Simulation summary

porous organosilicate glass (SiCOH) with two methyl groups to three Si (modelled as Si27C18O45H54), reaction Si-CH3 + HF → Si-F + CH4 of one molecule with one Si-CH3 bond, at one 1.84 Å bond picked for a low transition state, with the attacked Si bonded to O at 1.62, O at 1.62, O at 1.63 and C at 1.84 Å, and the leaving C to H at 1.09, H at 1.10, H at 1.10 and Si at 1.84 Å at angles of 110°, 111° and 111° to the bond, with the molecule beside it, before it reacts by r2SCAN+rVV10 (remark: the glass is a bond-switching model) => distance between the attacked Si and the leaving C 1.83 Å, distance of the molecule's fluorine atom from the attacked silicon atom 3.95 Å, r(F_mol···H_transferred) 0.96 Å, C(leaving)–H(transferred) distance 3.73 Å